At the DD-r2SCAN level, Ba on Hf's site next to interstitial H in monoclinic HfO2 in P21/c (in its lowest form at each charge) (remark: not checked against measurements) shows a lowest principal value of the defect elastic dipole, q = -3, Fermi energy at the valence-band maximum (expansion positive) of 25.9 eV, a second-largest principal value of the elastic dipole tensor P_ij at q = -3 with the Fermi level at the valence band edge (positive sign for expansion) of 27.9 eV and a P_max(q = -3, E_F = E_VBM), largest eigenvalue of the elastic dipole tensor (positive = expansion) of 39.9 eV.
At the PBEsol level, the band of the umbrella of CH3 bonded to N (mixed with the antisymmetric deformation of CH3 bonded to N; antisymmetric deformation of CH3 bonded to Si; 2 modes per cell) at the reacting site after the step SiMe3(NMe2) → SiMe3* + NMe2* on bare m-ZrO2(-111) (1.3 nm² surface cell) (remark: such values missed their lab check in r2SCAN+rVV10; the product may have lower forms) shows an ω_harm (intensity-weighted mean) of 1363 1/cm.
At the PBEsol on r2SCAN geometries level, the Ca_Ti defect in cubic RuTi in #221 (chemical-potential range limited by precipitation of the pure elements or by vacancies forming spontaneously, without other compounds as competing phases) (remark: not checked against measurements; may not be converged with the cell's size) shows a Ca impurity formation energy in the Ru-rich limit, referenced to bulk Ca of 1.30 eV and a Ca impurity formation energy in the Ti-rich limit, referenced to bulk Ca of 2.81 eV.
At the RPBE//rev-vdW-DF2 level, CH2C(O)CHCCH(a) → CH2C(O)CHCC(a) + H(a) on RuAl(110)-Al/Ru shows an intrinsic activation energy of the surface step, from the adsorbed reactant of 0.59 eV.
At the rev-vdW-DF2 level, *CH3CH2OH → *CH3CH2O + *H on Ru(0001) predosed with oxygen to 9.8 atoms nm⁻² (supercell area of 1.02 nm²) shows a d(O–H) at the transition state for the bond being cleaved of 1.50 Å, a TS imaginary mode frequency with a frozen slab (absolute value) of 1058 1/cm, a transition-state net Bader charge of the adsorbate of -0.23 e and a change in forward activation energy on including zero-point energy of -0.23 eV.
According to r2SCAN+rVV10, the reaction O-Zr(NEtMe)3* + N2H4 → O-Zr(NEtMe)2(NHNH2)* + HNEtMe (co-reactant's ligand exchange; following O-H* + Zr(NEtMe)4 → O-Zr(NEtMe)3* + HNEtMe; the grafted Zr is bonded to one O and one OH of the surface) on α-cristobalite SiO2(101) at a hydroxyl coverage of 4.9 nm⁻² (one OH per silanol Si) (cell area 1.63 nm²) (remark: other bonds change too) has a ΔZPVE from isolated reactants to isolated products of 0.06 eV.
At the LAK ΔSCF on r2SCAN geometries level, a Hf atom (bonded to 5 O at 1.99 to 2.25 Å and 1 Cl at 2.52 Å; bonded to the added Cl; 3.5 Å into the monoclinic HfO2(001) from the electrode's outer plane) at Cl on O's site (2.2 Å into the monoclinic HfO2(001) from the electrode's outer plane) in a stack of monoclinic HfO2(001) film with TaN(001) top and bottom electrodes (remark: atoms' shifts narrowly missed their lab check; one small model of the interface; the stack has a lower, rebuilt form; a final state screened by an electron from the metal, up to 1 eV under the poorly screened one; the oxide's binding energies are probably too high) shows a Hf 4f BE shift vs. HfF4(g) (solid from E_F, gas from E_vac) of -8.27 eV.
At the HSE06-D3(BJ)//r2SCAN+rVV10 level, the etch step (*N)2(*NH)Si(NH2) + HCl(g) → (*N)2(*NH)SiCl + NH3(g) (HCl replacing NH2) on amorphous Si3N4 with 4.3 NH2 and 4.3 NH per nm² (at the Si that starts bonded to N at 1.71, N at 1.71, N at 1.81 and N at 1.85 Å, whose 1.71 Å bond breaks, 1.16 nm² cell) (remark: r2SCAN+rVV10 missed its lab check on barriers; a higher saddle may lie on the way; its edge-sharing tetrahedra may be unusually reactive; one patch of a glass that a learned potential made; one site of one small amorphous model; the saddle covers only a later part of the step; the surface is metastable, as it has a lower form) shows a barrier height relative to the separated reactants of 0.45 eV.
According to BEEF-vdW on rev-vdW-DF2 geometries, an ordered monolayer of the carboxylic acid C12H22O2 (R-COOH → RCOO* + ½ H2, R = undec-10-enyl) on clean platinum (111) surface (remark: this kind of calculation missed its lab check) has a molecular areal density of lowest energy per molecule (candidates 3.75, 4.28 and 5) of 3.75 molecules/nm².
According to RPBE ΔSCF on r2SCAN+rVV10 geometries, a surface W atom (bonded to 10 W, and to C of the adsorbate; level with the adsorbate-free surface's top heavy atom; one of 3 alike) beside the adsorbed product of the step AlMe* → Al* + Me* (earlier: AlMe3 monomer dissociates at its bond to Me, then the fragment gives Me to the face) on bare W(110) surface (adsorbed at an areal density of 0.88/nm²) (remark: its lab check passed, but had no case like this; the product may have lower forms) has a W 4f7/2 binding energy (referenced to the Fermi level, calibrated to one measured line) of 31.20 eV and a W 4f7/2 binding energy shift relative to the substrate peak of -0.20 eV.
According to RPBE on rescaled r2SCAN geometries, a free-standing 0.43 nm thick (10-10) film of Cu2Al3 in P-3m1 (4 atomic layers, both faces Al-terminated) (remark: this method missed its lab check on elements' work functions) has an electron work function of 4.22 eV.
According to r2SCAN on r2SCAN+rVV10 geometries, a surface O atom (bonded to 2 Al, and to Al of the adsorbate; 0.2 Å above the adsorbate-free surface's top heavy atom) beside intact adsorbed AlCl3 on clean amorphous Al2O3 (adsorbed at an areal density of 0.90/nm²) (remark: one small patch, and a learned potential made the glass; partly dissociated, with a bond stretched by over 18%; a bond of the surface opens) has a ground-state q_Bader(O) of -1.65 e and an atoms-in-molecules (AIM) charge on O with the core vacancy present and its charge counted of -0.93 e.
At the CCSD(T) with measured sublimation enthalpies and rev-vdW-DF2's formation energy of the solid level, the reaction 2 Ni(acac)2(g) + 7 AlI3(g) + 13/2 H2(g) → Ni2Al3(s) + 4 Al(acac)I2(g) + 13 HI(g) (acac: acetylacetonate) shows a reaction enthalpy at 298 K of -0.41 eV.
At the r2SCAN ΔSCF on r2SCAN+rVV10 geometries level, an O atom (bonded to H and Si, and to Ir of the surface) of intact adsorbed SiMe3(OH) on bare Ir(111) (coverage 0.98 per nm²) (remark: not checked against measurements) shows a core-level O 1s binding-energy shift (relative to O bonded to H and Si in gaseous SiMe3(OH), after adding the adsorbate-free surface's work function) of -0.40 eV, an initial-state part of the O 1s shift (relative to O bonded to H and Si in gaseous SiMe3(OH), after adding the adsorbate-free surface's work function) of 2.61 eV and a final-state (screening) part of the O 1s shift (relative to O bonded to H and Si in gaseous SiMe3(OH), after adding the adsorbate-free surface's work function) of -3.01 eV.
At the ωB97X-D3(BJ) level, the reactant adduct in the vapor-phase protolysis step Zr(NH2)F3 + NH3 → Zr(NH2)2F2 + HF (singlet spin state) shows a molar entropy at 298 K and 1 bar referenced to the isolated reactants of -145.6 J/(mol K) and an overall charge on the first reactant's atoms by Hirshfeld (stockholder) partitioning of -0.27 e.
At the r2SCAN+rVV10//rev-vdW-DF2 level, SiCl4 adsorbed on the N(CH3)2-precovered Si-terminated Mo3Si(110) surface (3.7 N(CH3)2/nm²) (supercell area of 1.35 nm²) (remark: the same calculation in rev-vdW-DF2 missed its lab check on clean surfaces; the search may have missed a lower arrangement of the layer) shows an E_ad (negative = bound) of -0.33 eV and a coverage-induced change in adsorption energy from the clean surface (positive if weaker) of 0.14 eV.